r²SCAN+U gives La2NiMnO6 (space group P21/c) a rigidity modulus of 82 GPa and a Young's modulus of 211 GPa.
r²SCAN+U gives copper pyrovanadate (space group P2_1/c, #14) a rigidity modulus of 42 GPa and a Young's modulus of 107 GPa.
r²SCAN gives Ba4Nb2O9 (space group P321, #150) a rigidity modulus of 34 GPa and a Young's modulus of 90 GPa.
r²SCAN predicts that Y2Sc3Se5 (space group P3m1) has a rigidity modulus of 50 GPa and a Young's modulus of 125 GPa.
r²SCAN gives SrCaTa3NbSi8O28 (space group P1, #1) a rigidity modulus of 37 GPa and a Young's modulus of 79 GPa.
LDA predicts that KMoO2F (space group P3121) has a rigidity modulus of 79 GPa and a Young's modulus of 204 GPa.
r²SCAN+rVV10 predicts that Cu2SeS (space group R3m, #160) has a rigidity modulus of 18 GPa and a Young's modulus of 51 GPa.
r²SCAN gives Nb5TcGe4 (space group P4/m, #83) a rigidity modulus of 103 GPa and a Young's modulus of 262 GPa.
r²SCAN+U gives aluminum vanadate (space group P3_121, #152) a rigidity modulus of 17 GPa and a Young's modulus of 36 GPa.
r²SCAN+rVV10 predicts that CdSb2 (space group P21/c) has a rigidity modulus of 15 GPa and a Young's modulus of 41 GPa.
r²SCAN gives K4ZrTe4 (space group P21/c) a rigidity modulus of 6 GPa and a Young's modulus of 15 GPa.
r²SCAN+rVV10 gives KMgHF2 (space group P4/mmm, #123) a rigidity modulus of 46 GPa and a Young's modulus of 111 GPa.